Computed values

With r²SCAN+rVV10, we obtain for a film of YScO3(001) on Nb(110) (remark: carriers leaked into the film; an idealized interface; this method failed its lab check) an inverse interface capacitance with relaxed ions of 0.2 m²/F and an added equivalent oxide thickness with relaxed ions of 0.1 Å.
With r²SCAN+rVV10, we obtain for Pnma YAlO3(001) on Fm-3m TiN(100) (remark: an idealized interface; this method failed its lab check) an inverse interface capacitance with relaxed ions of -5.0 m²/F and an added equivalent oxide thickness with relaxed ions of -1.7 Å.
With r²SCAN+rVV10, we obtain for a film of cubic C(100) on WC(10-10) (remark: an idealized interface; this method failed its lab check) an inverse interface capacitance with relaxed ions of -1.7 m²/F and an added equivalent oxide thickness with relaxed ions of -0.6 Å.
Calculations on a film of orthorhombic SrZrO3(010) on Au(100) with r²SCAN+rVV10 (remark: it rests on a soft mode; an idealized interface; this method failed its lab check) yield an inverse interface capacitance with relaxed ions of 0.0 m²/F and an added equivalent oxide thickness with relaxed ions of 0.0 Å.
With r²SCAN+rVV10, we obtain for R-3m YOF(0001) on Fm-3m Pd(100) (remark: an idealized interface; this method failed its lab check) an inverse interface capacitance with relaxed ions of 1.2 m²/F and an added equivalent oxide thickness with relaxed ions of 0.4 Å.
With r²SCAN+rVV10, we obtain for a film of MgAl2O4(110) on Ta(110) (remark: an idealized interface; this method failed its lab check) an inverse interface capacitance with relaxed ions of -4.3 m²/F and an added equivalent oxide thickness with relaxed ions of -1.5 Å.
With r²SCAN+rVV10, we obtain for P41212 TeO2(100) on Fm-3m Cu(111) (remark: an idealized interface; this method failed its lab check) an inverse interface capacitance with relaxed ions of -1.0 m²/F and an added equivalent oxide thickness with relaxed ions of -0.4 Å.
With r²SCAN+rVV10, we obtain for a film of Si2CN4(100) on Ru(0001) (remark: an idealized interface; this method failed its lab check) an inverse interface capacitance with relaxed ions of -1.5 m²/F and an added equivalent oxide thickness with relaxed ions of -0.5 Å.